With PET-OMat-S (machine-learned potential), we obtain for Hf3ZnGa3 (C2/m) (remark: without LO-TO splitting) a maximum zone-center phonon frequency (no LO-TO splitting) of 247 cm⁻¹.

With MACE-MPA-0 (machine-learned potential), we obtain for Ge2SeTe (R3m) (remark: without LO-TO splitting) a maximum zone-center phonon frequency (no LO-TO splitting) of 174 cm⁻¹.

With PET-MAD-S 1.6+D3(BJ) (machine-learned potential), we obtain for TiP2S6 (R3) (remark: without LO-TO splitting) a maximum zone-center phonon frequency (no LO-TO splitting) of 546 cm⁻¹.

With PBEsol, we obtain for cesium lithium titanium fluoride (CsLiTiF6) (P312) (remark: without LO-TO splitting) a maximum zone-center phonon frequency (no LO-TO splitting) of 598 cm⁻¹.

With MACE-MPA-0 (machine-learned potential), we obtain for Ti2Co3Ga intermetallic (P-3m1) (remark: without LO-TO splitting) a maximum zone-center phonon frequency (no LO-TO splitting) of 280 cm⁻¹.

With SevenNet-0 (machine-learned potential), we obtain for Sr2ScO3F (P4/nmm) (remark: without LO-TO splitting) a maximum zone-center phonon frequency (no LO-TO splitting) of 627 cm⁻¹.

With PET-MAD-S 1.6+D3(BJ) (machine-learned potential), we obtain for ordered ZrS0.5Se1.5 (Pmn2_1) (remark: without LO-TO splitting) a maximum zone-center phonon frequency (no LO-TO splitting) of 308 cm⁻¹.

With PBEsol, we obtain for Ti2In2N (R-3m) (remark: without LO-TO splitting) a maximum zone-center phonon frequency (no LO-TO splitting) of 590 cm⁻¹.